DFT results

1. amorphous InGaZnO_x (In/Ga/Zn molar ratio 5/1/6), Zn atom (bonded to 4 O; 3.52 Å from the defect) at an O vacancy (charge +2; the missing O was bonded to 1 In, 1 Ga and 2 Zn; nearest metals In at 2.2 Å, Zn at 2.6 Å, Zn at 2.8 Å, Ga at 2.9 Å and Zn at 3.0 Å): r2SCAN meta-GGA (remark: such values missed their lab check; a learned potential made the glass; the structure isn't a minimum in HSE06) quadrupole coupling C_Q of ⁶⁷Zn 32.8 MHz, field-gradient asymmetry η 0.34
2. the reaction BN* → B* + N* on Al/Rh-terminated RhAl(110): harmonic transition-state theory on rev-vdW-DF2 (remark: this method missed its lab check on barriers) log10 of the forward rate constant in s⁻¹ (200 °C) -5.6, log10 of the forward rate constant in s⁻¹ (300 °C) -2.3, log10 of the forward rate constant in s⁻¹ (400 °C) 0.0, log10 of the backward rate constant in s⁻¹ (300 °C, per site at unit coverages) 5.5
3. the first transition state in the aqueous cleavage of the Al-N bond of Al(OH)2(H2O)-NHAl(OH)2(H2O) (a cluster model of AlN) by HF2⁻ with NH4⁺, 3 further explicit waters, etchant at 1 mol/L, its parts already together, a path on which the metal first binds the new group; at this point: Al-F forms and H transfer: ωB97M-V/SMD//B3LYP-D4 Al-N Wiberg bond order (bond to the leaving group) 0.49, intrinsic atomic orbital charge on the central Al 1.57 e, intrinsic atomic orbital charge on the leaving N -1.05 e, Al-F Wiberg bond order (forming bond) 0.11
4. the reaction SiH2Br* → SiH2* + Br* on Si-terminated hexagonal MoSi2(10-11): harmonic transition-state theory on rev-vdW-DF2 (remark: this method missed its lab check on barriers; the surface itself rearranges) log10 of the backward rate constant in s⁻¹ (300 °C, per site at unit coverages) 6.2
5. (2×1) reconstruction of clean Si(001), band of the scissor of AsH2 bonded to Si (one mode per cell) at the reacting site after the step AsH3(g) → AsH2* + H* (at the two atoms of one dimer (bare Si and bare Ge)), lateral cell size 2.4 nm²: r²SCAN+rVV10 (remark: the product may have lower forms) harmonic wavenumber 969 cm-1, harmonic wavenumber with D in place of H 690 cm-1
6. non-crystalline In-Ga oxide of metal composition In:Ga = 3:1, O atom (of those within 4 Å) whose 1s level changes most at an O vacancy (charge 0): r²SCAN with half a core hole (remark: such values missed their lab check; a learned potential made the glass; some sites may ionize in a larger cell; some sites aren't minima in HSE06; some sites include a lasting rearrangement of the glass) onset of the O K-edge absorption (where the cross-section reaches 0.25 Mb, with 1 eV broadening, calibrated to ZnO's measured peak, mean over 14 sites) 531.08 eV, onset of the O K-edge absorption (where the cross-section reaches 0.25 Mb, with 1 eV broadening, calibrated to ZnO's measured peak, lowest of 14 sites) 529.41 eV, onset of the O K-edge absorption (where the cross-section reaches 0.25 Mb, with 1 eV broadening, calibrated to ZnO's measured peak, highest of 14 sites) 531.80 eV, scatter (1σ) of the onset of the O K-edge absorption (over 14 sites) 0.62 eV, onset of the O K-edge absorption (where the cross-section reaches 0.25 Mb, with 1 eV broadening, calibrated to ZnO's measured peak, mean over the 5 sites where it's bonded to 2 In and 1 Ga) 531.48 eV, onset of the O K-edge absorption (where the cross-section reaches 0.25 Mb, with 1 eV broadening, calibrated to ZnO's measured peak, mean over the 4 sites where it's bonded to 3 In) 530.56 eV
7. Cu(111) with an adatom, reaction CuCl(NH3)* → CuCl(NH3)(g) at the added Cu atom (originally bonded to 3 Cu), 1.37 nm² cell: rev-vdW-DF2//r²SCAN+rVV10 (remark: not checked against measurements; a state may be metastable) desorption energy of the etch product 1.53 eV
8. gaseous IrCp(CO)(OH2), name: aqua(carbonyl)(cyclopentadienyl)iridium: ωB97X-D3(BJ) zero-point energy 3.223 eV
9. hydroxylated α-cristobalite SiO2(101) with 4.9 single silanols per nm², reaction O-GaMe2* + O3 → O-GaMe(CH2-OOOH)* (oxidant's insertion; following O-H* + GaMe3 → O-GaMe2* + CH4; the grafted Ga is bonded to one O and one OH of the surface), 1.63 nm² slab cell: RPBE//r²SCAN+rVV10 (remark: not checked against measurements; an electron probably moves on adsorption; one determinant describes ozone poorly; the surface has already gained unpaired spins) activation barrier (from the adsorbed state) 1.07 eV
10. S-phase MgCuAl2, (111) single crystal, transport along [1-10], fully diffuse surface scattering (p = 0): r²SCAN + a Boltzmann size-effect model (remark: not checked against measurements; its bulk resistivity comes from a calculation that missed its lab check) thin-film resistivity at 295 K (5 nm thick) 24.3 μΩ cm, thin-film resistivity at 295 K (10 nm thick) 16.6 μΩ cm, thin-film resistivity at 295 K (20 nm thick) 12.4 μΩ cm
11. Al-doped rutile TiO2 with 2 Al replacing Ti and 1 O vacancy per 16 formula units, one special quasirandom structure, stress-free, Cm, axes referred to ideal rutile with a ≤ b, single-domain state at 0 K, strain held fixed: r²SCAN+rVV10 with PBEsol's Born charges and ε∞ (remark: this method missed its lab check; the cell is polar, so this may be a frozen ferroelectric's response; undoped rutile TiO2 comes out much too soft) lowest principal static permittivity 68.0, middle principal static permittivity 171, highest principal static permittivity 236
12. amorphous InGaZnO_x (In/Ga/Zn molar ratio 2/1/1), In atom (bonded to 6 O; 3.84 Å from the defect) at an O vacancy holding one H (charge +1; as H on metal; the missing O was bonded to 1 In, 1 Ga and 1 Zn; nearest metals Zn at 1.7 Å, In at 2.1 Å, Ga at 2.5 Å, Ga at 3.0 Å and Zn at 3.6 Å): r2SCAN meta-GGA (remark: such values missed their lab check, which had only other elements; a learned potential made the glass; includes a lasting rearrangement of the glass) quadrupole coupling C_Q of ¹¹⁵In 286 MHz, field-gradient asymmetry η 0.34
13. Al(C2H5)2* + RuCl2(CO)3* → Al(C2H5)2Cl* + RuCl(CO)3* on RuAl(100) (Al termination): r²SCAN+rVV10//rev-vdW-DF2 (remark: this method puts whole depositions too far uphill) reaction energy (each species adsorbed separately) -1.38 eV
14. alpha-alumina, Cu(Al), charge +1, spin 1/2, about C1 symmetry, nucleus: O with 3 Al at 1.87 to 1.99 Å and 1 Cu at 1.92 Å, 1.92 Å from the atom with the most spin: HSE06 hybrid DFT principal ¹⁷O hyperfine value (smallest in size) -15.0 MHz, principal ¹⁷O hyperfine value (middle in size) -15.2 MHz, principal ¹⁷O hyperfine value (largest in size) -71.9 MHz, core-polarization part of the isotropic ¹⁷O hyperfine coupling 15.0 MHz
15. gas-phase reaction Ta(NtBu)(NEt2)3 + NH3 → Ta(NtBu)(NH2)(NEt2)2 + HNEt2: ωB97M(2)//PBE0-D3(BJ) (remark: not checked against measurements) reaction enthalpy at 298 K 10.2 kJ/mol
16. nickel monoaluminide (space group Pm-3m), step along [011] on the Al-terminated (100) surface, vicinal (5 -1 1), 10.1 Å terraces, step height one layer, no reconstruction, lowest-energy PBEsol edge termination at mid-range μ, minimum edge CN = 7 on Al, Al deficit of 1 per period vs. bulk plus terraces: RPBE on rescaled PBEsol geometries (remark: such dipoles came out smaller than the few measured ones) step dipole moment per period (positive if it lowers the work function) -0.171 D